Simulation summary

[PBEsol] CoNiGeSi [Pmm2, orthorhombic]: density of states within about 0.2 eV of the Fermi energy = 0.523 states/eV per atom, mean magnitude of the group velocity on the Fermi surface = 3.147 10⁵ m/s